Calculated properties

- gas-phase formation of Nb(SiCl₃)F₄ and HF from NbF₅ and SiHCl₃ by silylation: ωB97M-V//ωB97X-D3(BJ) (remark: not checked against measurements) 298 K activation enthalpy for the singlet channel measured from the separated-reactant asymptote 172.0 kJ/mol
- O₂ as a molecular interstitial in an amorphous InGaZnO₄ model obtained by cooling at 3 K ps⁻¹, vs. gas-phase O₂, Fermi level set to the CB edge, site by a void, relaxed structure for q = 0: triplet O₂, zero metal coordination on each O: DD-PBE0 (remark: a learned potential made the glass; not checked against measurements, and a related check on crystals missed; without dispersion; one site in one model) defect formation energy, q = 0 0.74 eV, defect formation energy, q = -1 -0.08 eV, defect formation energy, q = -2 -0.62 eV
- zinc-blende GaAs (F-43m), C on Ga's site, charge -1, no free-carrier scattering, 1e20 defects/cm³, 300 K, relaxation-time approximation: PBEsol (partly with r²SCAN force constants) + T-matrix and Boltzmann transport (remark: the same calculation in r2SCAN missed its lab check on dopants that give free carriers; the defect's scattering is probably a little low; from a small supercell, whose images affect the defect strongly; the force constants are rough) phonon frequency at 50% cumulative lattice thermal conductivity 1.4 THz, phonon mean free path at 50% cumulative thermal conductivity 190 nm
- Ni substituting for one Pt atom at a depth of 1.0 Å in Si-terminated PtSi(011), shortest axis b, longest axis c: rev-vdW-DF2 (remark: this method missed its lab check on pure metals) E_f(Ni_Pt) referenced to solid Pt and FM bulk Ni 0.53 eV, segregation energy relative to the equivalent site 4.0 Å below the surface (negative if this site is favored) 0.22 eV
- two-atom system of uncharged Sr and Lu in free space, state: lowest found, energy reference: free atoms: scalar-relativistic LDA (remark: not checked against measurements) interatomic potential at 0.8 Å 552.9 eV, interatomic potential at 0.9 Å 342.4 eV, interatomic potential at 1 Å 216.5 eV, interatomic potential at 1.1 Å 139.9 eV, interatomic potential at 1.2 Å 91.82 eV, interatomic potential at 1.3 Å 61.33 eV
- titanium disilicide (Fddd), F substituting for Si at the (001) stacking fault, shift vector 1/4[110], axes chosen so that b is shortest, a intermediate and c longest: r2SCAN (remark: not checked against measurements; a lower structure may be missing) segregation energy at the site closest to the fault plane (negative = bound) -0.262 eV
- pyridine adsorbed on α-cristobalite SiO2(101) with 4.9 single silanols per nm², coverage 0.61 per nm², intact: RPA@PBEsol//r²SCAN+rVV10 (remark: the same calculation in CCSD(T)-corrected RPA+rSE missed its lab check) ΔE_ads (negative means binding) -0.72 eV
- loss of OAc from Fe(OAc)₂ to give Fe(OAc) in the gas phase: ωB97M-V//ωB97X-D3(BJ) (remark: not checked against measurements; a ground state's spin is unsure) bond strength (BDE, 0 K) 5.08 eV